First-principles data

According to r2SCAN, an added rhodium atom in sp²-hybridized amorphous BN (in the -1 charge state, mean over the most stable site of each cell) (remark: the glass is a bond-switching model) has a Bader charge of Rh of -0.06 e and a net spin moment of 0.0 μB.

According to r2SCAN, an interstitial Rh in phosphosilicate glass, one P to every eight Si (in the -1 charge state, mean over the most stable site of each cell) (remark: the glass is a bond-switching model) has a Bader charge of Rh of -0.25 e and a net spin moment of 0.0 μB.

According to r2SCAN, a single Rh interstitial in H-free a-SiOC containing 9% C (in the 0 charge state, mean over the most stable site of each cell) (remark: the glass is a bond-switching model) has a Bader charge of Rh of -0.31 e and a net spin moment of 1 μB.

According to r2SCAN, an extra Rh atom in amorphous MgAl2O4 (charge +2, mean over cells' lowest sites) (remark: a learned potential made the glass) has a Bader charge of Rh of 0.91 e and a net spin moment of 1 μB.

According to r2SCAN, Rh diffusion by exchange with a vacancy in NiSi2 in Fm-3m (substituting for Si, as a complex with a vacant Si site) has a Bader charge of Rh (at the transition state) of -1.81 e, a magnetic moment of Rh (at the transition state) of 0 μB, a relaxation volume (at the transition state) of -5.0 Å³, a shortest Rh-Si distance (at the transition state) of 2.25 Å and a shortest Rh-Ni distance (at the transition state) of 2.63 Å.

At the r2SCAN level, Rh on Ag's site in Ag in Fm-3m shows a Bader charge of Rh of -0.23 e, a magnetic moment of Rh of 0 μB and a shortest Rh-Ag distance of 2.87 Å.

According to r2SCAN on r2SCAN+rVV10 geometries, a surface Rh atom (bonded to H and 9 Rh; level with the adsorbate-free surface's top heavy atom; one of 2 alike) beside the adsorbed product of the step Me* → CH2* + H* (earlier: Me is adsorbed alone) on bare Rh(111) surface (surface concentration Γ = 1.01 nm⁻²) (remark: the product may have lower forms) has a Bader charge of Rh (ground state) of -0.02 e and a Bader charge of Rh (with the core hole, counting its charge) of -0.14 e.

At the r2SCAN level, an added Rh atom in a-TiO2 (charge q = +1, average of all cells) (remark: a learned potential made the glass) shows a Bader charge of Rh (at the start of migration) of 0.69 e, a net spin moment (at the start of migration) of 0.0 μB, a distance from Rh to its nearest atom (at the start of migration) of 1.97 Å and a strain energy of the glass (at the start of migration) of 1.04 eV.

According to r2SCAN, an extra Rh atom in amorphous Ge2As3Se5 (charge -1, mean over cells' lowest sites) (remark: a learned potential made the glass; the guest binds to a flaw of the glass in some cells) has a Bader charge of Rh of 0.06 e and a net spin moment of 0.0 μB.

At the r2SCAN level, diffusion of interstitial Rh in TiC in Fm-3m shows a Bader charge of Rh (at the transition state) of -0.13 e, a magnetic moment of Rh (at the transition state) of 0 μB, a relaxation volume (at the transition state) of 22.7 Å³, a shortest Rh-C distance (at the transition state) of 1.84 Å and a shortest Rh-Ti distance (at the transition state) of 2.23 Å.

According to r2SCAN, an extra Rh atom in amorphous MgSiO3 (charge +2, mean over cells' lowest sites) (remark: a learned potential made the glass) has a Bader charge of Rh of 1.06 e and a net spin moment of 2 μB.